Simulation summary

Within DFT-PBE, Li6Rh3Si (P-6m2, hexagonal) is found to have a density of 4.14 g/cm³, an energy above competing phases of 135 meV/atom, a cohesive energy of 3.37 eV/atom and a states at Fermi level of 0.35 per eV per atom.
Ca2MnGe2 (I41/amd) was studied in DFT (r2SCAN), where its density equals 4.10 g/cm³, its energy above competing phases equals 21 meV/atom, its cohesive energy equals 3.68 eV/atom and its states at Fermi level equals 0.20 per eV per atom.
As measured, SiC (phase not stated) has a density of 3.21 g/cm³ (pore-free) and a cohesive energy of 1230 kJ/mol, or 6.374 eV per atom (enthalpy of atomization). SiC (Cmc21) was studied in DFT (r2SCAN), where its density equals 3.12 g/cm³, its energy above competing phases equals 82 meV/atom and its cohesive energy equals 6.36 eV/atom.
Within DFT (r2SCAN), Fe2NiIrAl (I4mm, tetragonal) is found to have a density of 10.39 g/cm³, an energy above competing phases of 75 meV/atom, a cohesive energy of 5.33 eV/atom and a states at Fermi level of 0.75 per eV per atom.
LiNi2P2 (I4/mmm) was studied in DFT (r2SCAN), where its density equals 4.85 g/cm³, its energy above competing phases equals -13 meV/atom, its cohesive energy equals 4.18 eV/atom and its states at Fermi level equals 0.48 per eV per atom.
Within DFT-PBE, LuOs3B2 (Imma, orthorhombic) (spin polarization neglected) is found to have a density of 15.96 g/cm³, a cohesive energy of 7.30 eV/atom and a states at Fermi level of 0.51 per eV per atom.
Gd2Au3Bi3 (Imm2, orthorhombic) was studied in DFT (r2SCAN), where its density equals 10.87 g/cm³, its energy above competing phases equals 55 meV/atom, its cohesive energy equals 3.74 eV/atom and its states at Fermi level equals 0.02 per eV per atom.
Sn2ClF7 (P4mm, tetragonal) was studied in r²SCAN+rVV10, where its density equals 4.29 g/cm³, its energy above competing phases equals 19 meV/atom and its cohesive energy equals 3.92 eV/atom.
Within r²SCAN+U, NiMnO(AsO4) (C2/c, monoclinic) is found to have a density of 4.82 g/cm³.
Within DFT (r2SCAN), LuMnCo (Imma) is found to have a density of 9.94 g/cm³, a cohesive energy of 4.25 eV/atom and a states at Fermi level of 0.69 per eV per atom.
NiPdZn2 (Fm-3m, cubic) was studied in DFT (r2SCAN), where its density equals 9.57 g/cm³, its energy above competing phases equals 55 meV/atom, its cohesive energy equals 3.29 eV/atom and its states at Fermi level equals 0.53 per eV per atom.
Nb3W3Re2C2 (P4mm, tetragonal) (spin polarization neglected) was studied in DFT (r2SCAN), where its density equals 14.44 g/cm³, its cohesive energy equals 7.67 eV/atom and its states at Fermi level equals 0.29 per eV per atom.